First-principles data

1. amorphous SiO2 with 4.1 OH per 100 Å² of surface, reaction O-H* + Ru(tmm)(CO)3 → O-Ru(CO)3(tmm·H)* (Ru(tmm)(CO)3 = tricarbonyl(trimethylenemethane)ruthenium) at a full inhibitor layer of 1,2,4-triazole (bound by triazole + OH* → C2H2N3* + H2O; 3.4 per nm²), less one molecule per cell,, surface cell area 1.45 nm², p = 10 Pa: transition-state theory on optB88-vdW//r2SCAN+rVV10 (remark: not checked against measurements; one patch of a glass that a learned potential made; the slab has a lower form; with estimated vibrations) Arrhenius Ea of the reaction from the adsorbed state at 250 °C 1.34 eV, log k (base 10, k in s⁻¹) for the surface reaction from the adsorbed state at 250 °C -0.1, log10 of the rate constant of the reverse reaction in s⁻¹ at 250 °C 2.4, log10 of the forward turnover frequency in s⁻¹ at 250 °C, neglecting the reverse reaction -6.4